First-principles data

With DFT-r2SCAN, we obtain for CeMnSi (space group P4/nmm) a density of 5.88 g/cm³, an energy above competing phases of -60 meV/atom, a cohesive energy of 4.55 eV/atom and a states at Fermi level of 0.36 per eV per atom.